DFT results

compound	space group	case	method	remark	E_surf [J m⁻²]
monoclinic Ba₂SiTe₄	P2₁/m, no. 11	(101̄) face	r²SCAN+rVV10	-	0.30
Ag2HgGeTe4	I-4	(001) surface	r²SCAN+rVV10	may be polar	0.40
orthorhombic silicon monotelluride	Pnma, no. 62	(110) face	r²SCAN+D4	-	0.22
monoclinic Cu₂La₃	C2/m, no. 12	(001) face	DFT (r2SCAN)	-	0.68
orthorhombic Fe₄Mn	Fmmm, no. 69	(012) face	DFT (r2SCAN)	-	2.23
monoclinic AgBiPd₃	P2₁/m, no. 11	(211̄) face	DFT (PBEsol)	-	1.12
orthorhombic Mg₄PdY	Pmma, no. 51	(102) face	DFT (r2SCAN)	-	1.04
IrCu2Al7	P4/mnc	(110) surface	DFT (r2SCAN)	-	1.48
monoclinic MoN₃Y	C2/c, no. 15	(110) face	r²SCAN+rVV10	-	1.29
tetragonal AgBa₂Ga₇	P4̄m2, no. 115	(111) face	DFT (r2SCAN)	-	0.79
orthorhombic C₂TiV₂	Immm, no. 71	(103) face	DFT (r2SCAN)	-	2.28
orthorhombic Ag₆BaO₄	Pnna, no. 52	(121) face	DFT (r2SCAN)	-	0.71
rhombohedral AsNaTe₂	R3̄m, no. 166	(101̄1) face	r²SCAN+rVV10	-	0.34
CaBe2Ge2-type As₂Ni₂Pr	-	(101) face, spin polarization neglected	DFT (r2SCAN)	-	1.12
monoclinic Hg₂La₅	C2/c, no. 15	(221) face	DFT (r2SCAN)	-	0.81
orthorhombic In₃Mg₂Y	Pmmm, no. 47	(100) face	DFT (PBEsol)	-	0.82
orthorhombic Ir₂YZr₃	Pmc2₁, no. 26	(102) face	DFT (r2SCAN)	-	1.70
orthorhombic Cu₂InS₃	Fdd2, no. 43	(132) face	r²SCAN+rVV10	-	0.71
orthorhombic AlC₂Ti₄	Cmcm, no. 63	(011) face	DFT (r2SCAN)	-	2.28
NdRu2B2	Fddd	(111) surface	DFT (r2SCAN)	-	1.77
orthorhombic Bi₅Pd₃Sr₂	Cmc2₁, no. 36	(041) face	r²SCAN+rVV10	-	0.70
tetragonal CoLa₂O₄	I4/mmm, no. 139	(103) face	DFT (r2SCAN)	-	1.01
perovskite IrO₃Sr	Pnma, no. 62	(100) face	DFT (r2SCAN)	-	1.13
tetragonal Au₂InMg₇	I4/mmm, no. 139	(114) face	r²SCAN+rVV10	-	0.94
tetragonal magnesium antimonate	P4₂/mnm, no. 136	(100) face	DFT (r2SCAN)	-	1.47
Sr2PbO4-type cadmium stannate	-	(111) face	DFT (r2SCAN)	-	1.09
orthorhombic C₂CrSc	Pmmn, no. 59	(011) face	DFT (r2SCAN)	-	2.00
β-diniobium nitride	-	(112̄1) face	DFT (PBEsol)	-	2.54
La5AlSi2O13	Pm	(11-1) surface	DFT (r2SCAN)	-	1.18
orthorhombic yttrium orthoaluminate	-	(100) face	r²SCAN+rVV10	-	1.92
trigonal lutetium oxysulfide	P3̄m1, no. 164	(011̄1) face	DFT (r2SCAN)	-	0.87
tetragonal Fe₉Ge₂Zn	I4/mmm, no. 139	(114) face	DFT (r2SCAN)	-	1.91